First-principles data

At the DFT-r2SCAN level, the Au-In-Sn compound Au$_3$In$_4$Sn$_2$ in P-3m1, No. 164 shows an electronic density of states near the Fermi level (within about 0.2 eV) of 0.329 states/eV per atom.